Simulation summary

Formula & Symmetry & System & Functional & Remark & Conduction-band effective mass [mₑ] & experiment \\
\hline
3C-silicon carbide & F-43m & - & PBE & - & 0.29 & electron mass 0.32 m_e (3C, conductivity) \\
cadmium telluride & - & - & PW91 & - & 0.06 & electron mass 0.11 m_e (298 K) \\
zinc oxide & - & +3.6% biaxial strain parallel to (0001) & LDA & - & 0.14 & unstrained ZnO (wurtzite, P63mc): electron mass 0.24 m_e \\
w-BN & P63mc & at 7.5 GPa & WC & - & 0.40 & - \\
AlGaP$_2$ & P-4m2 & - & PBEsol & doubtful & 0.41 & - \\
GaAlBP$_3$ & P3m1 & - & PBE & - & 0.41 & - \\
zinc-blende GaP & F-43m & +1.6% biaxial strain in the (001) plane, other dimensions held & PBE & - & 0.33 & GaP (F-43m): electron mass 0.25 m_e (n-type, cyclotron mass, B along [100], pulsed-field cyclotron resonance) \\
2H-tin disulfide & P-3m1 & -0.75% biaxial strain parallel to (0001) & r²SCAN+rVV10 & - & 0.42 & - \\
BPSe$_4$ & I-4 & - & r2SCAN & - & 1.09 & - \\
zinc-blende SiGe & F-43m & at a pressure of 2 GPa & PBEsol & - & 0.26 & - \\
cubic BAs & F-43m & +3% biaxial strain in the (001) plane & r2SCAN & - & 0.30 & - \\
O3-NaRhO$_2$ & - & - & revPBE & - & 0.91 & - \\
sodium azide & R-3m & at a pressure of 5 GPa & PBEsol+D3(BJ) & - & 1.35 & - \\
cubic barium fluoride & - & +3% strain applied along the [110] axis & LDA & - & 0.48 & - \\